{"formula": "gaseous Cu(NMe2)2", "case": "name: bis(dimethylamido)copper", "xc": "ωB97X-D3(BJ)", "Cu-N distance (center to ligand) [Å]": 1.784, "N-Cu-N angle [degrees]": 180}
{"formula": "the reactant complex of the gas-phase protolysis Cu(Me-amd) + N2H4 → Cu(NH2NH) + HMe-amd", "case": "singlet; HMe-amd: N,N'-dimethylacetamidine, Me-amd: N,N'-dimethylacetamidinate", "xc": "ωB97X-D3(BJ)", "Cu-N distance (bond that the reaction breaks) [Å]": 1.88, "Cu-N Mayer bond order (bond that the reaction breaks)": 0.77, "H-N distance (bond that the reaction breaks) [Å]": 1.03, "H-N Mayer bond order (bond that the reaction breaks)": 1.00, "Cu-N distance (bond that the reaction forms) [Å]": 1.95, "Cu-N Mayer bond order (bond that the reaction forms)": 0.53}
{"formula": "reactant complex of the gas-phase silylation Cu(iPr-amd) + Si2H6 → Cu(SiH3) + SiH3N(C(CH3)(NCH(CH3)2))(CH(CH3)2)", "case": "singlet; iPr-amd: N,N'-diisopropylacetamidinate", "xc": "ωB97X-D3(BJ)", "Cu-N distance (bond that the reaction breaks) [Å]": 2.00, "Cu-N Mayer bond order (bond that the reaction breaks)": 1.04, "Si-Si distance (bond that the reaction breaks) [Å]": 2.62, "Si-Si Mayer bond order (bond that the reaction breaks)": 0.44, "Cu-Si distance (bond that the reaction forms) [Å]": 2.27, "Cu-Si Mayer bond order (bond that the reaction forms)": 0.65}
{"formula": "gaseous Cu(iPr-fmd)2", "case": "iPr-fmd: N,N'-diisopropylformamidinato", "xc": "PBE0-D3(BJ)", "Cu-N distance (centre to ligand) [Å]": 2.012, "intrinsic atomic orbital charge on the central Cu [e]": 1.15, "Bader charge on the central Cu [e]": 1.10}